DFT results

compound; space group; system; method; remark; vertical electron photoionization energy of the defect in charge state -1 [eV]
monoclinic HfO2; P21/c; Zr on Hf's site next to interstitial H, net spin 1 μB at charge 0 and 0 μB at charge -1, in a metastable form at charge -1; DFT-HSE06; "one charge is never the lowest (negative U); a lower electronic state was found; such energies were too low in their lab check"; 0.97